GGA-PBEsol gives Si randomly substituted for Lu in LuSi (#63) (6.2 defects per 100 lattice sites, i.e. 12% of the Lu sublattice) (remark: many defects may have changed form on relaxing) a root-mean-square displacement of atoms from their ideal lattice positions of 0.32 angstrom and a maximum principal strain relative to the perfect crystal at equal volume, in any cell, ±2 percentage points of 1.5 %.
GGA-PBEsol predicts that Zr randomly substituted for Ta in Ta (#229) (12.0 for every 100 atomic sites of the perfect crystal) has a root-mean-square displacement of atoms from their ideal lattice positions of 0.07 angstrom and a maximum principal strain relative to the perfect crystal at equal volume, in any cell, ±2 percentage points of 0.4 %.
GGA-PBEsol predicts that W randomly substituted for Ir in Ir (#225) (2.9 for every 100 atomic sites of the perfect crystal) has a root-mean-square displacement of atoms from their ideal lattice positions of 0.02 angstrom and a maximum principal strain relative to the perfect crystal at equal volume, in any cell, ±2 percentage points of 0.1 %.
GGA-PBEsol predicts that Ge randomly substituted for Mo in Mo (#229) (6.0 for every 100 atomic sites of the perfect crystal) has a root-mean-square displacement of atoms from their ideal lattice positions of 0.03 angstrom and a maximum principal strain relative to the perfect crystal at equal volume, in any cell, ±2 percentage points of 0.1 %.